{"formula": "gaseous Mg(OH)2", "case": "name: dihydroxomagnesium", "xc": "r2SCAN-D4//ωB97X-D3(BJ)", "remark": "not checked against measurements", "vertical IP [eV]": 9.82, "adiabatic IE [eV]": 9.90, "adiabatic electron affinity Eea [eV]": 0.43, "vertical photodetachment energy of the anion [eV]": 0.93}